Computed values

Tl2WO4 (space group C2) by DFT-HSE06 -> calculated E_g 4.27 eV
alpha-molybdenum ditelluride by r2SCAN+rVV10 -> rigidity modulus 30 GPa, E 71 GPa
TiSn4O10 (space group P-421m) by the study of doping limits (r2SCAN, against HSE06's band edges) -> E_F − E_V at the p-type doping limit 1.54 eV, n-type pinning energy below the CBM -0.85 eV
Ba24Bi15SbO64 (space group R3m) by DFT-HSE06 -> calculated E_g 2.98 eV
Zn2MnTa2O8 (space group C2/c) by DFT-HSE06 -> calculated lowest direct bandgap 3.98 eV, calculated band gap in the presence of spin-orbit coupling 3.93 eV
Cu2BeSiTe4 (space group I-4) by DFT-HSE06 -> calculated lowest direct bandgap 1.69 eV, calculated band gap in the presence of spin-orbit coupling 1.15 eV
Ba7Ru4O15Br2 (space group R-3m) by DFT-r2SCAN -> theoretical density 5.67 g/cm3, E_hull (compound itself excluded from the hull) -1 meV/atom, cohesive energy 5.27 eV per atom, density of states at the Fermi level 0.08 per eV per atom
orthorhombic lead zirconate, interstitial P by r2SCAN, against HSE06's band edges -> defect donor level below the conduction band edge 1.28 eV, acceptor level position above E_v 2.58 eV, min(E_T − E_V, E_C − E_T) for the deepest defect level 1.88 eV
(331)-oriented Heusler Co2NbGa surface by r2SCAN+rVV10 -> surface energy γ 2.97 J/m^2
HfS3 (space group P21/m) by r2SCAN+D4 -> atomic volume 20.7 Å³/atom
La2C2Cl (space group C2/c) by r2SCAN+rVV10 -> B_0 62 GPa
K2TiSi3O9 (space group R3) by DFT-r2SCAN -> calculated E_g 3.98 eV